- gas-phase reaction ZnEtCl → ZnCl + Et: ωB97M(2)//PBE0-D3(BJ) (remark: the same calculation in ωB97M-V missed its lab check) bond dissociation enthalpy at 298 K 294.6 kJ/mol